DFT results

Formula, Space group, System, Functional, Density of states within about 0.2 eV of the Fermi energy [states/eV per atom]
PdBr2, -, "sheet, on the lattice of NiBr2", LDA, 1.574
BiTiO3, Pm-3m, -, revTPSS, 0.455